fcc Al Σ3(111)[1-10] symmetrical tilt grain boundary with Cu solute, one impurity atom per 0.83 nm² | RPBE (remark: the same calculation in r2SCAN missed its lab check) | E_seg at the most favorable segregation site, relative to a substitutional site in bulk Al (negative if bound): 0.01 eV